First-principles data

- Al atom adsorbed on the Al-terminated (112) surface of Al₄Ca (space group I4/mmm), unreconstructed, termination with the lowest surface energy: r²SCAN (remark: not checked against measurements) jump attempt frequency across [1̄10] in Vineyard's harmonic transition state theory 10 THz, imaginary frequency of the transition state across [1̄10] (absolute value) 1.6 THz
- the Ta adatom on Al-terminated D022 Al3Ta(101), ideal cut, lowest-energy termination: r²SCAN (remark: not checked against measurements; its lowest form is Ta on Al's site plus Al adatom; a lower path may exist; this ideal face wouldn't be stable in equilibrium) jump attempt frequency across [010] in Vineyard's harmonic transition state theory 4.6 THz, imaginary frequency of the transition state across [010] (absolute value) 1.2 THz
- Ru vacancy on the (101̄2) surface of hcp Ru, unreconstructed, termination with the lowest surface energy: r²SCAN (remark: not checked against measurements; uses lower magnetic states in which it wasn't relaxed) jump attempt frequency across [010] in Vineyard's harmonic transition state theory 120 THz, imaginary frequency of the transition state across [010] (absolute value) 3.0 THz
- vacant Al site on the Al-terminated (100) facet of RuAl (structure type CsCl), unreconstructed, termination with the lowest surface energy: r²SCAN (remark: not checked against measurements; uses lower magnetic states in which it wasn't relaxed) harmonic TST rate prefactor ν0 22 THz, modulus of the imaginary vibrational frequency at the saddle point 3.9 THz
- Si adatom on the Si/Zr-terminated (001) surface of C49 ZrSi₂, unreconstructed: r²SCAN (remark: not checked against measurements; a lower path may exist; uses lower magnetic states in which it wasn't relaxed; this ideal face wouldn't be stable in equilibrium) jump attempt frequency across [100] in Vineyard's harmonic transition state theory 44 THz, imaginary frequency of the transition state across [100] (absolute value) 2.8 THz
- the Al adatom on Al/Sc-terminated C15 Al2Sc(110), ideal cut, lowest-energy termination: r²SCAN (remark: not checked against measurements; uses lower magnetic states in which it wasn't relaxed; this ideal face wouldn't be stable in equilibrium) harmonic TST attempt frequency for the [1̄10] hop 20 THz, modulus of the imaginary normal-mode frequency at the saddle-point configuration, jump along [1̄10] 2.1 THz
- the Si adatom on Si-terminated C54 TiSi2(111), top atoms shifted to the lowest form found in the cut's own cell, with a the shortest axis and c the longest: r²SCAN (remark: not checked against measurements; a lower path may exist; the path runs obliquely to this direction) jump attempt frequency across [1̄10] in Vineyard's harmonic transition state theory 3.7 THz, imaginary frequency of the transition state across [1̄10] (absolute value) 3.6 THz
- the Si vacancy on Si/Zr-terminated CrB-type ZrSi(001), ideal cut: r²SCAN (remark: not checked against measurements; may depend on the cell's size; uses lower magnetic states in which it wasn't relaxed; this ideal face wouldn't be stable in equilibrium) harmonic TST attempt frequency for the [100] hop 37 THz, modulus of the imaginary normal-mode frequency at the saddle-point configuration, jump along [100] 2.5 THz
- Si_ad on Lu-terminated LuSi(010) (CrB prototype), unreconstructed, termination with the lowest surface energy: r²SCAN (remark: not checked against measurements; this ideal face wouldn't be stable in equilibrium) jump attempt frequency across [001] in Vineyard's harmonic transition state theory 20 THz, imaginary frequency of the transition state across [001] (absolute value) 2.4 THz
- Pt adatom on the terminating Si layer of the I4/mmm Pt₂Si(110) slab, unreconstructed, termination with the lowest surface energy: r²SCAN (remark: not checked against measurements) harmonic TST attempt frequency for the [1̄10] hop 0.65 THz, modulus of the imaginary normal-mode frequency at the saddle-point configuration, jump along [1̄10] 0.5 THz
- the Si vacancy on Si/Ti-terminated FeB-type TiSi(010), ideal cut: r²SCAN (remark: not checked against measurements; uses lower magnetic states in which it wasn't relaxed; this ideal face wouldn't be stable in equilibrium) jump attempt frequency across [001] in Vineyard's harmonic transition state theory 42 THz, imaginary frequency of the transition state across [001] (absolute value) 2.3 THz
- Pd2Si [P-62m], Pd-Si divacancy: r²SCAN (remark: not checked against measurements; the vibrations may not be converged with the k-points; a lower path may exist; may depend on the cell's size; the crystal distorts easily, so it may depend on the cell; may be far off, as the crystal is nearly unstable) effective attempt frequency from the Vineyard formula, within the basal plane 140 THz
- rhodium vacancy defect at the (111)-oriented surface of CsCl-type RhAl terminated by aluminum atoms, unreconstructed, termination with the lowest surface energy: r²SCAN (remark: not checked against measurements; this ideal face wouldn't be stable in equilibrium) harmonic TST rate prefactor ν0 9.3 THz, modulus of the imaginary vibrational frequency at the saddle point 2.6 THz
- single Nb adatom on the Si-terminated (101̄0) surface of C40-NbSi₂, surface atoms displaced to the lowest-energy structure found in the as-cut cell: r²SCAN (remark: not checked against measurements; its lowest form is Nb on Si's site plus Si adatom; a lower path may exist; uses lower magnetic states in which it wasn't relaxed) jump attempt frequency across [010] in Vineyard's harmonic transition state theory 40 THz, imaginary frequency of the transition state across [010] (absolute value) 3.5 THz
- Si adatom on Ru/Si-terminated Pnma Ru2Si(010), unreconstructed: r²SCAN (remark: not checked against measurements; this ideal face wouldn't be stable in equilibrium) harmonic TST attempt frequency for the [100] hop 6.8 THz, modulus of the imaginary normal-mode frequency at the saddle-point configuration, jump along [100] 3.3 THz
- extra Al atom adsorbed on the terminating Al layer of CsCl-type NiAl(111), unreconstructed, termination with the lowest surface energy: r²SCAN (remark: not checked against measurements; this ideal face wouldn't be stable in equilibrium) harmonic TST rate prefactor ν0 4.7 THz, modulus of the imaginary vibrational frequency at the saddle point 1.6 THz
- the Y adatom on Al/Y-terminated D019 Al3Y(10-10), ideal cut, lowest-energy termination: r²SCAN (remark: not checked against measurements; uses lower magnetic states in which it wasn't relaxed) harmonic TST attempt frequency for the [001] hop 16 THz, modulus of the imaginary normal-mode frequency at the saddle-point configuration, jump along [001] 1.8 THz
- surface V_Si on RuSi(110) (CsCl prototype, Ru/Si termination), unreconstructed: r²SCAN (remark: not checked against measurements) jump attempt frequency across [001] in Vineyard's harmonic transition state theory 9.0 THz, imaginary frequency of the transition state across [001] (absolute value) 3.7 THz
- vacancy left by removing one Al atom from the Al/Ru-terminated (110) surface of Os₂Al₃-type Ru₂Al₃, unreconstructed: r²SCAN (remark: not checked against measurements; its lowest form is Ru vacancy plus Ru on Al's site; this ideal face wouldn't be stable in equilibrium; uses lower magnetic states in which it wasn't relaxed) harmonic TST attempt frequency for the [1̄10] hop 19 THz, modulus of the imaginary normal-mode frequency at the saddle-point configuration, jump along [1̄10] 2.4 THz
- Zr vacancy on the Al/Zr-terminated (100) surface of L1_2 Al₃Zr, unreconstructed, termination with the lowest surface energy: r²SCAN (remark: not checked against measurements; may include the magnetism of the slab's underside; uses lower magnetic states in which it wasn't relaxed; an unusually large prefactor, for which the harmonic approximation is untested) harmonic TST rate prefactor ν0 6000 THz
- Cu adatom on the terminating Al layer of the C2/m CuAl(110) slab, ideally cleaved surface, lowest-energy termination, cell angle β = 125°: r²SCAN (remark: not checked against measurements; its lowest form is Cu on Al's site plus Al adatom; this ideal face wouldn't be stable in equilibrium) harmonic TST attempt frequency for the [11̄0] hop 25 THz, modulus of the imaginary normal-mode frequency at the saddle-point configuration, jump along [11̄0] 2.0 THz
- palladium vacancy defect at the (001)-oriented surface of MnP-type PdSi terminated by silicon atoms, unreconstructed, termination with the lowest surface energy: r²SCAN (remark: not checked against measurements; its lowest form is Si vacancy plus Pd vacancy plus Si adatom; a lower path may exist; a lower form of the defect may exist; may depend on the cell's size; this ideal face wouldn't be stable in equilibrium) harmonic TST attempt frequency for the [010] hop 250 THz, modulus of the imaginary normal-mode frequency at the saddle-point configuration, jump along [010] 1.0 THz
- adsorbed atomic Mo on the Mo(110) surface (bcc phase), unreconstructed: r²SCAN (remark: not checked against measurements) harmonic TST attempt frequency for the [001] hop 3.1 THz, modulus of the imaginary normal-mode frequency at the saddle-point configuration, jump along [001] 2.0 THz
- the Hf vacancy on Hf/Si-terminated CuAl2-type Hf2Si(101), ideal cut, lowest-energy termination: r²SCAN (remark: not checked against measurements; may include the magnetism of the slab's underside; uses lower magnetic states in which it wasn't relaxed; this ideal face wouldn't be stable in equilibrium; the path runs obliquely to this direction) jump attempt frequency across [1̄1̄1] in Vineyard's harmonic transition state theory 35 THz, imaginary frequency of the transition state across [1̄1̄1] (absolute value) 1.4 THz
- Pt vacancy on Al-terminated fluorite PtAl2(111), unreconstructed, termination with the lowest surface energy: r²SCAN (remark: not checked against measurements) harmonic TST rate prefactor ν0 59 THz, modulus of the imaginary vibrational frequency at the saddle point 1.3 THz
- Ta adatom on the mixed Si–Ta termination of C40-phase TaSi₂(112̄0), unreconstructed, termination with the lowest surface energy: r²SCAN (remark: not checked against measurements; a lower path may exist; uses lower magnetic states in which it wasn't relaxed; this ideal face wouldn't be stable in equilibrium) harmonic TST attempt frequency for the [001] hop 1.5 THz, modulus of the imaginary normal-mode frequency at the saddle-point configuration, jump along [001] 4.2 THz
- iridium vacancy defect at the (011)-oriented surface of MnP-type IrSi terminated by silicon atoms, unreconstructed, termination with the lowest surface energy: r²SCAN (remark: not checked against measurements; the perfect crystal would probably distort at 0 K; a lower path may exist; the crystal distorts easily, so it may depend on the cell) harmonic TST attempt frequency for the [100] hop 470 THz, modulus of the imaginary normal-mode frequency at the saddle-point configuration, jump along [100] 1.3 THz
- Al vacancy on Al/Mo-terminated A15 Mo3Al(100), unreconstructed, termination with the lowest surface energy: r²SCAN (remark: not checked against measurements; a lower path may exist; may include the magnetism of the slab's underside; uses lower magnetic states in which it wasn't relaxed; this ideal face wouldn't be stable in equilibrium) Vineyard attempt frequency (along the slower of two perpendicular surface axes) 290 THz, magnitude of the saddle's imaginary frequency (along the slower of two perpendicular surface axes) 1.5 THz
- the Si adatom on Si-terminated CuAl2-type Ta2Si(211), top atoms shifted to the lowest form found in the cut's own cell: r²SCAN (remark: not checked against measurements; this form of the face wouldn't be stable in equilibrium) harmonic TST attempt frequency for the [1̄11] hop 8.7 THz, modulus of the imaginary normal-mode frequency at the saddle-point configuration, jump along [1̄11] 4.1 THz
- Al-site vacancy at the Al₂Ca(100) surface (C15, Ca-terminated), unreconstructed, termination with the lowest surface energy: r²SCAN (remark: not checked against measurements; its lowest form is Ca vacancy plus Ca on Al's site; uses lower magnetic states in which it wasn't relaxed; this ideal face wouldn't be stable in equilibrium) Vineyard attempt frequency (along the slower of two perpendicular surface axes) 24 THz, magnitude of the saddle's imaginary frequency (along the slower of two perpendicular surface axes) 1.4 THz
- single aluminum atom adsorbed on the Al/Sc-terminated (211) facet of Al₃Sc in the L12 phase, unreconstructed, termination with the lowest surface energy: r²SCAN (remark: not checked against measurements; uses lower magnetic states in which it wasn't relaxed) harmonic TST attempt frequency for the [011̄] hop 33 THz, modulus of the imaginary normal-mode frequency at the saddle-point configuration, jump along [011̄] 0.7 THz
- Lu vacancy on Al/Lu-terminated C15 Al2Lu(110), unreconstructed, termination with the lowest surface energy: r²SCAN (remark: not checked against measurements; a lower electronic state may exist; this ideal face wouldn't be stable in equilibrium) harmonic TST attempt frequency for the [1̄10] hop 10 THz, modulus of the imaginary normal-mode frequency at the saddle-point configuration, jump along [1̄10] 1.6 THz